Computed values

Ga3LuO6 in No. 146 was studied in DFT-PBEsol, where its mean electron mass equals 0.25 electron masses. GeSc2TiO6 in R3 was studied in RPBE (remark: doubtful), where its mean electron mass equals 2.89 electron masses. Zn2SnO4 (zinc orthostannate) in No. 55 (+1% biaxial (001) strain at constant perpendicular cell length) was studied in LAK, where its mean electron mass equals 0.22 electron masses. As measured, unstrained Zn2SnO4 (Fd-3m) has an electron mass of 0.23 m_e. WMoS4 in Pmma (at 1 GPa) was studied in PBE+D3(BJ), where its mean electron mass equals 0.58 electron masses. Ca3Mg3N4 in No. 10 was studied in DFT-PBEsol, where its mean electron mass equals 0.13 electron masses. Within mBJ, NaAgH2S2 in No. 49 is found to have a mean electron mass of 0.49 electron masses. Within DFT-PBE, Pb6SSe2Te3 in No. 5 (+0.8% biaxial strain parallel to (100)) is found to have a mean electron mass of 0.17 electron masses. Within SCAN, InAlCdO4 in R3m is found to have a mean electron mass of 0.25 electron masses.